DFT results

KBCF6 (P21/c); HSE06; calculated smallest direct band-gap energy E_g,dir 9.23 eV; calculated band gap in the presence of spin-orbit coupling 9.19 eV
SrGa2Te2Se2 (Cccm); r2SCAN+rVV10; V/N 29.9 Å^3/atom
trigonal C2 Sc9 Sn3 (P-3m1); r2SCAN; C11 170 GPa; C12 54.7 GPa; C13 43.7 GPa; C33 180 GPa; C44 48.3 GPa; C14 -13.3 GPa
La3Zn3SbSi2O14 (P321); r2SCAN + SOC; valence-band spin splitting Δ_v 0.00 meV; spin splitting of the conduction band 0.00 meV
BaPd2Si (Cmcm); r2SCAN; wavelength at the reflectance minimum 400 nm; R at the reflectance dip 39 %
rhombohedral B1 Zr2 (R3m); r2SCAN; ρλ along the worst axis 49.7 ×10⁻¹⁶ Ω m²
Er3Al5O12 garnet; r2SCAN; electron effective mass 1.00 m_e
monoclinic Ir7 Ru3 (C2/m); r2SCAN; density of states at the Fermi level with spin-orbit coupling 0.81 per eV per atom; cohesive energy per atom with spin-orbit coupling (SOC) 6.35 eV per atom
tetragonal La2 Li2 O2 Se1 Te1 (P4mm); r2SCAN; average net Bader charge per Li atom 0.87 e; average net Bader charge per La atom 2.05 e; average net Bader charge per O atom -1.35 e; average net Bader charge per Te atom -1.53 e; average net Bader charge per Se atom -1.60 e
tetragonal In1 Ir4 Sn6 (I-42m); r2SCAN (remark: metallic, and in good metals electrons carry most of the heat); bulk/shear modulus ratio 2.41; longitudinal sound velocity v_L 4.17 km s⁻¹; speed of sound (transverse waves) 2.16 km s⁻¹; v_m 2.41 km s⁻¹; Debye temperature θ_D 259 K; κ_L,min 0.61 W/m-K
monoclinic F4 K2 O2 U1 (C2/m); HSE06; calculated bandgap 5.08 eV
Ca2NiAgN (P4/mmm); r2SCAN; net spin moment 0.00 μ_B/atom
monoclinic In1 O6 Sr2 Zr1 (P21/c); r2SCAN; ρλ along the worst axis 41.6 ×10⁻¹⁶ Ω m²; spin polarisation of the current -100 %
hexagonal C2 Ga1 In1 Sc4 (P-6m2); r2SCAN; hyperbolic bandwidth 0.38 eV; mean interband ε″ (800–2500 nm) 20
rhombohedral Br8 Mg1 Rb3 Tl3 (R-3m); r2SCAN + SOC; valence-band spin splitting Δ_v 0.00 meV; valence-band linear Rashba/Dresselhaus spin-splitting coefficient 0.00 eV Å; spin splitting of the conduction band 0.00 meV; conduction-band spin-splitting coefficient α 0.00 eV Å
triclinic F8 Li2 Mn3 (P-1); r2SCAN+U; net spin moment 0.38 μ_B/atom
Cu2Ge3O8 (C2/m); r2SCAN; electron effective mass 46.00 m_e
cubic Co3 N1 Ta3 (Fd-3m); r2SCAN; K_0 244 GPa
pyrochlore lanthanum hafnate (Fd-3m); r2SCAN; energy separation ΔE to the next valence band 0.00 eV
rhombohedral Ag2 Mg1 Mn2 O6 (R-3); r2SCAN+U; hydrostatic pressure coefficient of the energy gap 1.4 meV/GPa; calculated V(dE_g/dV) -0.17 eV; calculated change in the smallest direct energy gap per unit volumetric strain -0.30 eV; logarithmic volume derivative of the magnetic moment 0.38; hydrostatic bulk modulus 121 GPa
tetragonal Hf1 Rh5 Ti4 (P4/mmm); r2SCAN; density of states at the Fermi level with spin-orbit coupling 1.08 per eV per atom; cohesive energy per atom with spin-orbit coupling (SOC) 5.89 eV per atom
tetragonal Bi1 La8 Sb5 (I-4); r2SCAN+rVV10; net spin magnetisation including spin-orbit coupling 2.21 μB per formula unit
monoclinic C5H5CdCl3N4 (P21/c); r2SCAN+rVV10; heat of formation -0.30 eV per atom
monoclinic Cl2 Cs1 Li1 (C2/c); r2SCAN+rVV10; C11 36.0 GPa; C12 8.3 GPa; C13 13.0 GPa; C22 25.1 GPa; C23 10.0 GPa; C33 38.6 GPa
tetragonal Nb2 Rh9 Sc1 (P4/mmm); r2SCAN; shortest Nb–Rh bond length 2.68 angstrom; d_NN(Rh–Rh) 2.72 angstrom; shortest Sc–Rh bond length 2.74 angstrom
Cs3MnF7 (P4/mbm); r2SCAN+U; heat of formation -2.94 eV per atom
cubic Mn2 Np1 (Fd-3m); r2SCAN; electronic DOS at the Fermi energy 1.01 per eV per atom
tetragonal Cu1 Ge2 La1 Mg1 (I-4m2); r2SCAN; heat of formation -0.57 eV per atom
tetragonal Ta3 Zn1 (P4/mmm); r2SCAN; unscreened free-electron (Drude) plasma energy 4.90 eV; lowest principal unscreened plasma frequency 4.37 eV; lowest plasmon energy ħω_pl 20.18 eV; −ε_1/ε_2 at 633 nm 0.16; solar absorptance α_s (opaque) 40 %; luminous transmittance of a 10 nm thick film 20 %
rhombohedral Bi2 Pd15 Sr2 (R-3m); r2SCAN; interband contribution to ε_2 at 3 eV 12; interband contribution to ε_2 at 5 eV 5.1
Ti2CP (P63/mmc); r2SCAN; electronic DOS at the Fermi energy 0.61 per eV per atom
orthorhombic Ba1 Ga1 Na1 Se3 (Pnma); r2SCAN + SOC; valence-band spin splitting Δ_v 0.00 meV; valence-band linear Rashba/Dresselhaus spin-splitting coefficient 0.00 eV Å; spin splitting of the conduction band 0.00 meV; conduction-band spin-splitting coefficient α 0.00 eV Å